Simulation summary

1. bare TiN(100) versus amorphous Al2O3 with 7.2 OH per nm², initial uptake of TiCl4 with no inhibitor, precursor at 10 Pa: transition-state theory on r2SCAN+rVV10 (no better than guessing on published processes) (remark: this method missed its lab check on sticking probabilities; first steps on ideal surfaces, not a film's selectivity; one patch of a glass that a learned potential made; the slab has a lower form; this approach missed its lab check on selectivity; uptake on TiN(100) may be too high) orders of magnitude in uptake-rate ratio, TiN(100) over Al$_{2}$O$_{3}$, at 150 °C 0.0, orders of magnitude in uptake-rate ratio, TiN(100) over Al$_{2}$O$_{3}$, at 250 °C 0.0, orders of magnitude in uptake-rate ratio, TiN(100) over Al$_{2}$O$_{3}$, at 350 °C 0.0